First-principles data

An In atom (bonded to 6 O; to 5 O without the defect; 3.31 Å from the defect) at an O vacancy holding one H (charge +1; as H on metal; the missing O was bonded to 3 In; nearest metals In at 1.6 Å, In at 2.2 Å, In at 2.4 Å, In at 3.1 Å and In at 3.8 Å) in glassy In₂O₃ was studied in LAK on r2SCAN geometries (remark: such values missed their lab check, which had only other elements; a learned potential made the glass; includes a lasting rearrangement of the glass), where its quadrupole coupling C_Q of ¹¹⁵In equals 148 MHz.
Within LAK on r2SCAN geometries, a Ga atom (bonded to 4 O; 3.85 Å from the defect) at an O vacancy holding one H (charge +1; as H on metal; the missing O was bonded to 2 In and 1 Ga; nearest metals Ga at 1.8 Å, In at 2.3 Å, In at 2.4 Å, Ga at 3.3 Å and Zn at 3.4 Å) in a-InGaZnO₄ (low density, 4.75 g/cc) (remark: such values missed their lab check; a learned potential made the glass) is found to have a quadrupole coupling C_Q of ⁷¹Ga of 24.2 MHz.